PbCdTe$_2$ [P4/mmm, no. 123] was studied in DFT (PBEsol), where its ρ$_{calc}$ equals 7.882 g/cm³ and its ⟨d$_{NN}$⟩ equals 3.111 Å.